RuSi4P4 (P1)
functional: r²SCAN
formation enthalpy: -0.4 eV per atom